{"compound": "LiAlPo2", "space_group": "P-4m2", "method": "r2SCAN+rVV10", "formation enthalpy [eV/atom]": -0.5}
{"compound": "LiNbO₃ (lithium metaniobate)", "space_group": "Pnma, No. 62", "method": "HSE06, of the electrons alone, at long wavelengths", "birefringence Δn": 0.061, "n": 2.284, "measured": "LiNbO3 (R3c): size of the birefringence 0.09 (single crystal, at 589 nm), refractive index 2.286 (single crystal, n0)"}
{"compound": "Sr₂CuZn₂P₃", "space_group": "P6₃/mmc, No. 194", "method": "DFT (r2SCAN)", "density [g/cm³]": 4.67, "E_hull (compound itself excluded from the hull) [meV/atom]": -2, "cohesive energy of the solid [eV/atom]": 3.46}
{"compound": "InTiTaO₆", "space_group": "P2₁/c, No. 14", "method": "derived from HSE06 and from r2SCAN's bands fitted to HSE06's (with spin-orbit coupling)", "bandgap calculated with spin–orbit coupling (SOC) [eV]": 5.03}